Computed values

TiPtO4 (I41md, #109), substitutional fluorine on the oxygen site (FO) (next to 2 Pt and 1 Ti), 1 of 24 replaced by r2SCAN -> cell parameter a 6.524 angstrom, unit cell dimension c 6.101 angstrom, average distance from the dopant site to its 3 nearest neighbors 2.125 angstrom, relative change in volume per atom 1.087 %
NbPdZn2, film, in (110) orientation,, ≈8-Å-thick layer, indices in the ordered crystal's lattice basis by PBEsol -> WF 4.47 eV
MgHfAs2 (R3m, #160), (11-20) facet, 9.5 Å slab by HSE06 (remark: doubtful: it includes the strain energy of another functional's geometry) -> surface energy per unit area 1.01 J m⁻²
KNaSr2Br6 (R3), neutral Br vacancy (site 2 of 2), 30-atom cell by WC -> net magnetic moment of the simulation cell (spin only) 1 Bohr magnetons, maximum site-projected spin moment 0.032 Bohr magnetons
Ni4In2Sn5Bi (P-42m, #111) by LDA -> near-Fermi-level density of states (DOS, window half-width ≈ 0.4 eV) 0.434 states/eV per atom
BaMgO2 (P4/nmm, #129), (100) facet, 5.9 Å slab by r2SCAN+D4 -> ionization potential 4.07 eV
In2S (P31m), (10-10) surface, 17.1 Å film by LDA -> E_vac − E_CBM 4.23 eV
Pt2Cu5Ge (Pbam, #55), substitutional palladium on the platinum site (PdPt), 1 of 8 replaced by MS-PBEl -> near-Fermi-level density of states (DOS, window half-width ≈ 0.4 eV) 0.324 states/eV per atom